First-principles data

* SrLaAgSe2S in Cmcm, holes: HSE06 + spin-orbit coupling S at carrier concentration 1e+18 cm⁻³ and T = 300 K 523 uV/K, S at carrier concentration 1e+19 cm⁻³ and T = 300 K 329 uV/K, S at carrier concentration 1e+20 cm⁻³ and T = 300 K 157 uV/K, S at carrier concentration 1e+21 cm⁻³ and T = 300 K 50 uV/K
* triclinic BaAg2SnSeS3 in P1: r2SCAN and r2SCAN+rVV10 (remark: signs depend on the cell's orientation) ionic contribution to the electro-optic coefficient r43 3.36 pm/V, ionic contribution to the electro-optic coefficient r53 2.95 pm/V, ionic contribution to the electro-optic coefficient r22 -1.72 pm/V, ionic contribution to the electro-optic coefficient r11 -1.73 pm/V, ionic contribution to the electro-optic coefficient r32 1.20 pm/V, ionic contribution to the electro-optic coefficient r21 1.30 pm/V